First-principles data

[PW91] orthorhombic NaO4Cl(001) surface, d_slab = 14.2 Å: computed direct gap E_g,dir = 6.088 eV
[GGA-PBE] tetragonal Ni6PtFe (space group P4/mmm), Ni_Pt× center, 32-atom cell, μ_i = μ_i(pure element): energy of formation = 0.3 eV
[GGA-PBE] tetragonal Hf3Ge2 (space group P4/mbm), Hf_i× center, cell size N_atoms = 40: density of states within about 0.4 eV of the Fermi energy = 0.520 states/eV per atom
[PET-OMAD-S (machine-learned potential)] Ga4AlAs5 (space group Imm2) (remark: without LO-TO splitting): highest phonon wavenumber at q = 0 (without LO–TO splitting) = 350 cm^-1